Computed values

compound & symmetry & functional & mean energy of the longitudinal polar phonons [meV] \\
\hline
YNb3S6 & P63/mcm & r2SCAN meta-GGA & 26 \\
ordered ZnTe$_{0.5}$Se$_{0.5}$ & No. 115 & r2SCAN+rVV10 and r2SCAN & 28 \\
ordered AlSb$_{0.5}$As$_{0.5}$ & No. 115 & r2SCAN+rVV10 and r2SCAN & 45 \\
RbTbSe2 & R-3m & r2SCAN+rVV10 and r2SCAN & 24 \\
YNaSe$_2$ & No. 166 & r2SCAN+rVV10 and r2SCAN & 30 \\
Ba3CaTa2O9 & P-3m1 & r2SCAN meta-GGA & 62 \\
double perovskite YBa$_2$SbO$_6$ & - & r2SCAN meta-GGA & 56 \\
AuPS$_4$ & No. 2 & r2SCAN+rVV10 and r2SCAN & 49 \\
Rb2PtS2 & Immm & r2SCAN+rVV10 and r2SCAN & 19 \\
barium triselenide (BaSe$_3$) & No. 113 & r2SCAN+rVV10 and r2SCAN & 16 \\
ScAuTe$_2$ & No. 113 & r2SCAN+rVV10 and r2SCAN & 22 \\
Ca$_3$Ba$_3$As$_4$P$_2$ & No. 189 & r2SCAN+rVV10 and r2SCAN & 26 \\
AlMg$_2$AgSe$_4$ & No. 121 & r2SCAN+rVV10 and r2SCAN & 39 \\
Ag2ScInS4 & I-4 & r2SCAN meta-GGA & 35 \\
AlLiK$_2$P$_2$ & No. 72 & r2SCAN meta-GGA & 36 \\
sulvanite-type copper tantalum sulfide & No. 215 & r2SCAN meta-GGA & 48 \\
silver metaborate (AgBO$_2$) & No. 9 & r2SCAN meta-GGA & 38 \\
GeAs4S8 & F-43m & r2SCAN meta-GGA & 27 \\
cubic zirconium(IV) nitride & - & r2SCAN meta-GGA & 75 \\
Be$_3$ZnO$_4$ & No. 121 & r2SCAN meta-GGA & 108 \\
lapieite (NiCuSbS$_3$) & - & r2SCAN meta-GGA & 17 \\
GaSiSe$_3$ & No. 162 & r2SCAN+rVV10 and r2SCAN & 24 \\
GaBiO$_3$ & No. 8 & r2SCAN meta-GGA & 54 \\
TiPb$_3$O$_5$ & No. 4 & r2SCAN meta-GGA & 44 \\